Simulation summary

[HSE06] bixbyite In2O3 (Ia-3), C on O's site, charge +3, spin 1/2, about C1 symmetry, nucleus: In with 3 O at 2.01 to 2.32 Å and 1 C at 2.12 Å, with the most spin (remark: this charge is never the stable one; the isotropic part lacks core polarization): Fermi contact hyperfine parameter a of ¹¹⁵In = 1260 MHz, anisotropic ¹¹⁵In hyperfine interaction constant b (A∥ = a + 2b) = 82.7 MHz